Simulation summary

orthorhombic InK2NaP2 (Ibam, orthorhombic)
functional: r²SCAN+rVV10
calculated Kane energy at the minimum direct band gap: 2.28 eV
calculated absorption onset offset E_onset − Eg: 0.16 eV

W4P4Se5S6 (P3)
functional: r²SCAN+rVV10
calculated Kane energy at the minimum direct band gap: 2.77 eV